| compound | system | method | remark | initial-state part of the Hf 4f7/2 shift (relative to Hf bonded to 4 O in gaseous Hf(OMe)4, after adding the adsorbate-free surface's work function) [eV] |
|---|---|---|---|---|
| Ru(0001) surface with a monolayer of hydrogen adsorbed at fcc hollow sites | Hf atom (in a molecule with no bond to the surface; bonded to 4 O) of intact adsorbed Hf(OMe)4, coverage 0.99 per nm² | r2SCAN ΔSCF on r2SCAN+rVV10 geometries | not checked against measurements; less sure for a transition metal in a compound | 0.85 |